compound  system  functional  remark  result
bilayer of GaSe-type GaInSe2 (Se-In-Ga-Se from the bottom) on SnSe2 in AbC CaaC stacking  site letters run upward, cations lowercase and anions uppercase, layers constrained to equal in-plane lattice constants  HSE06-D3(BJ) on r2SCAN+rVV10 geometries  not checked against measurements  out-of-plane potential difference (top minus bottom, in vacuum) 272.5 mV
an antiparallel bilayer of Bi2Se3 in AbCaB CbAcB stacking  sites lettered from the bottom, anions in capitals  rev-vdW-DF2  not checked against measurements  out-of-plane potential difference (top minus bottom, in vacuum) 24.3 mV; rigid-layer shear mode frequency 12.1 cm⁻¹; layer-breathing phonon frequency with the layers treated as rigid 19.8 cm⁻¹; mean on-site electrostatic potential of the top layer with respect to that of the bottom layer 18.5 mV
PtSe2 under SnSSe (S-Sn-Se from the bottom), AbC BaC-stacked bilayer  site letters run upward, cations lowercase and anions uppercase, layers constrained to equal in-plane lattice constants  HSE06-D3(BJ) on r2SCAN+rVV10 geometries  not checked against measurements  out-of-plane potential difference (top minus bottom, in vacuum) 275.8 mV
a bilayer of GaSe-type Ga2SSe (S-Ga-Ga-Se from the bottom) on SnS2 in AbC BccB stacking  sites lettered from the bottom, anions in capitals, strained to a common lattice  HSE06-D3(BJ) on r2SCAN+rVV10 geometries  not checked against measurements  out-of-plane potential difference (top minus bottom, in vacuum) 228.4 mV
bilayer of H-WSTe (Te-W-S from the bottom) on H-WSTe (S-W-Te from the bottom) in AbA BcB stacking  stacking sequence read from the bottom up, capital letters denote anions  optB86b-vdW  not checked against measurements  out-of-plane potential difference (top minus bottom, in vacuum) -17.6 mV; rigid-layer shear mode frequency 13.6 cm⁻¹; layer-breathing phonon frequency with the layers treated as rigid 24.0 cm⁻¹; VB1–VB2 splitting at K 40 meV; mean on-site electrostatic potential of the top layer with respect to that of the bottom layer -13.8 mV
a bilayer of GaSe-type Ga2SSe (Se-Ga-Ga-S from the bottom) on HfS2 midway between AbC AbbA and AbC BccB stacking  sites lettered from the bottom, anions in capitals, strained to a common lattice  rev-vdW-DF2  not checked against measurements  out-of-plane potential difference (top minus bottom, in vacuum) -191.0 mV
monolayer MgBr2 on monolayer ZrSe2 in antiparallel AbC AcB stacking  site letters run upward, cations lowercase and anions uppercase, layers constrained to equal in-plane lattice constants  rev-vdW-DF2  not checked against measurements  out-of-plane potential difference (top minus bottom, in vacuum) 148.5 mV; rigid-layer shear mode frequency 15.4 cm⁻¹; layer-breathing phonon frequency with the layers treated as rigid 31.6 cm⁻¹
HfSe2 under SnSSe (Se-Sn-S from the bottom), AbC AcB-stacked bilayer  site letters run upward, cations lowercase and anions uppercase, layers constrained to equal in-plane lattice constants  optB86b-vdW  not checked against measurements  out-of-plane potential difference (top minus bottom, in vacuum) -289.5 mV; rigid-layer shear mode frequency 15.3 cm⁻¹; layer-breathing phonon frequency with the layers treated as rigid 28.8 cm⁻¹
ZrSSe (S-Zr-Se from the bottom) on PtSe2 bilayer midway between AbC AcB and AbC BaC stacking  site letters run upward, cations lowercase and anions uppercase, layers constrained to equal in-plane lattice constants  optB86b-vdW  not checked against measurements  out-of-plane potential difference (top minus bottom, in vacuum) -25.7 mV
monolayer PtSSe on monolayer ZrS2, Se-Pt-S from the bottom, in AbC BcA stacking  site letters run upward, cations lowercase and anions uppercase, layers constrained to equal in-plane lattice constants  rev-vdW-DF2  not checked against measurements  out-of-plane potential difference (top minus bottom, in vacuum) -609.1 mV; rigid-layer shear mode frequency 13.5 cm⁻¹; layer-breathing phonon frequency with the layers treated as rigid 33.2 cm⁻¹
a bilayer of SnSSe (Se-Sn-S from the bottom) on ZrSe2 in AbC AbC stacking  sites lettered from the bottom, anions in capitals, strained to a common lattice  optB86b-vdW  not checked against measurements  out-of-plane potential difference (top minus bottom, in vacuum) -333.1 mV; rigid-layer shear mode frequency 17.1 cm⁻¹; layer-breathing phonon frequency with the layers treated as rigid 31.8 cm⁻¹
a bilayer of HfSSe (Se-Hf-S from the bottom) on SnS2 in AbC BaC stacking  sites lettered from the bottom, anions in capitals, strained to a common lattice  HSE06-D3(BJ) on r2SCAN+rVV10 geometries  not checked against measurements  out-of-plane potential difference (top minus bottom, in vacuum) 17.6 mV
an antiparallel bilayer of GaSe-type AlSe on PtSe2 in AbC AccA stacking  sites lettered from the bottom, anions in capitals, strained to a common lattice  HSE06-D3(BJ) on r2SCAN+rVV10 geometries  not checked against measurements  out-of-plane potential difference (top minus bottom, in vacuum) 183.0 mV
bilayer of boron phosphide on MoSSe (Se-Mo-S from the bottom) in AbA Cb stacking  site letters run upward, cations lowercase and anions uppercase, layers constrained to equal in-plane lattice constants  HSE06-D3(BJ) on r2SCAN+rVV10 geometries  not checked against measurements  out-of-plane potential difference (top minus bottom, in vacuum) -550.4 mV
a bilayer of GaSe-type Ga2SeTe (Se-Ga-Ga-Te from the bottom) midway between AbbA BccB and AbbA CaaC stacking  sites lettered from the bottom, anions in capitals  rev-vdW-DF2  not checked against measurements  out-of-plane potential difference (top minus bottom, in vacuum) 675.6 mV
bilayer of BP on WSSe in AbA Ac stacking (sites lettered from the bottom, anions upper case, WSSe as Se-W-S from the bottom)  site letters run upward, cations lowercase and anions uppercase, layers constrained to equal in-plane lattice constants  rev-vdW-DF2  not checked against measurements  out-of-plane potential difference (top minus bottom, in vacuum) -609.3 mV
bilayer of GaSe-type GaInS2 (S-Ga-In-S from the bottom) on SnSe2 in AbC CaaC stacking  site letters run upward, cations lowercase and anions uppercase, layers constrained to equal in-plane lattice constants  HSE06-D3(BJ) on r2SCAN+rVV10 geometries  not checked against measurements  out-of-plane potential difference (top minus bottom, in vacuum) -321.8 mV
bilayer of SnSSe (S-Sn-Se from the bottom) in AbC AbC stacking  stacking sequence read from the bottom up, capital letters denote anions  optB86b-vdW  not checked against measurements  out-of-plane potential difference (top minus bottom, in vacuum) 524.4 mV; rigid-layer shear mode frequency 19.8 cm⁻¹; layer-breathing phonon frequency with the layers treated as rigid 28.7 cm⁻¹
2L MoSSe (SeMoS–SMoSe, AbA BcB stacking)  4 GPa pressure applied perpendicular to the layers, first letter is the lowest site, anion sites in capitals  rev-vdW-DF2  not checked against measurements  out-of-plane potential difference (top minus bottom, in vacuum) -126.7 mV; rigid-layer shear mode frequency 30.6 cm⁻¹; layer-breathing phonon frequency with the layers treated as rigid 53.3 cm⁻¹; VB1–VB2 splitting at K 135 meV; mean on-site electrostatic potential of the top layer with respect to that of the bottom layer -123.8 mV
bilayer of H-WSeTe (Se-W-Te from the bottom) in AbA AcA stacking  stacking sequence read from the bottom up, capital letters denote anions  optB86b-vdW  not checked against measurements  out-of-plane potential difference (top minus bottom, in vacuum) 1284.4 mV
2L WSSe (SWSe–SeWS, AbA BcB stacking)  8 GPa pressure applied perpendicular to the layers, first letter is the lowest site, anion sites in capitals  rev-vdW-DF2  not checked against measurements  out-of-plane potential difference (top minus bottom, in vacuum) -109.4 mV; rigid-layer shear mode frequency 30.7 cm⁻¹; layer-breathing phonon frequency with the layers treated as rigid 53.8 cm⁻¹; VB1–VB2 splitting at K 155 meV; mean on-site electrostatic potential of the top layer with respect to that of the bottom layer -104.5 mV
ZrS2 under HfSSe (S-Hf-Se from the bottom), AbC BaC-stacked bilayer  site letters run upward, cations lowercase and anions uppercase, layers constrained to equal in-plane lattice constants  optB86b-vdW  not checked against measurements  out-of-plane potential difference (top minus bottom, in vacuum) -16.8 mV; rigid-layer shear mode frequency 14.3 cm⁻¹; layer-breathing phonon frequency with the layers treated as rigid 34.5 cm⁻¹
AbbA BaaB AccA CaaC-stacked 4-layer GaS  stacking sequence read from the bottom up, capital letters denote anions  HSE06-D3(BJ) on r2SCAN+rVV10 geometries  not checked against measurements  out-of-plane potential difference (top minus bottom, in vacuum) -6.9 mV; out-of-plane 2D polarisation (positive upwards) -0.061 pC/m
bilayer of BiTeCl (Te-Bi-Cl from the bottom) in AbC AbC stacking  stacking sequence read from the bottom up, capital letters denote anions  r2SCAN+rVV10  not checked against measurements  out-of-plane potential difference (top minus bottom, in vacuum) -1933.0 mV; bottom-to-top interlayer electron transfer Δn -1.27 ×10¹² cm⁻²